| crystal | theory | remark | result |
|---|---|---|---|
| fcc Al(111)/cubic Li$_2$Se(111) | r²SCAN+rVV10 | this method failed a lab check: work of separation | work of separation 0.418 J/m² |
| monoclinic Bi$_2$O$_3$(10$\bar{1}$)/rhombohedral Cs$_2$O(0001) | r²SCAN+rVV10 | - | work of separation 0.234 J/m²; shortest distance across 3.19 Å; interface dipole 0.983 eV |
| orthorhombic Sb$_2$S$_3$(100)/tetragonal Ba$_2$PbO$_4$(110) | r²SCAN+rVV10 with HSE06 band edges | - | valence offset (film less substrate) 1.03 eV; conduction offset (film less substrate) 0.401 eV |
| orthorhombic FeP$_2$(001)/trigonal SiO$_2$(10$\bar{1}$0), lattice match 2 | r²SCAN+rVV10 with HSE06 band edges | - | valence offset (film less substrate) 4.47 eV; conduction offset (film less substrate) -1.78 eV |